Computed values

PBEsol predicts that SnGe2O6 [C222] has a V/N of 18.3 Å³ per atom. PBEsol predicts that GeIn2Te4 [I-4m2] (pressure: 2 GPa) has a DOS near EF (about ±0.2 eV) of 0.513 states/eV per atom. GFN1-xTB (tight binding) predicts that a sheet of WMoS4 (+6% uniaxial strain in its plane, at right angles to a shortest lattice vector) (remark: without LO-TO splitting) has an ω_max(Γ) of 418 1/cm. Measurements on unstrained GaN (hexagonal, P63mc) find a band gap of 3.4 eV. PBE gives wurtzite GaN [P63mc] ((0001) biaxial strain, ε = +1.2%) a theoretical E_gap of 1.58 eV. GFN1-xTB (tight binding) gives Al8P3As5 [Pm] a V/N of 21.5 Å³ per atom. MACE-MPA-0+D3(BJ) (machine-learned potential) predicts that SnSrTi2O6 [P4/mmm] (remark: without LO-TO splitting) has an ω_max(Γ) of 760 1/cm. rigid-ion Morse (force field) predicts that TiSnBa2O6 [P4/mmm] ((001) biaxial strain, ε = -0.8%) has a V/N of 13.3 Å³ per atom. PBEsol predicts that Bi2HfCd [R-3m] (keeping the CdTiBi2 lattice) has a DOS near EF (about ±0.2 eV) of 0.700 states/eV per atom and a Fermi velocity averaged over the Fermi surface of 5.255 10⁵ m/s.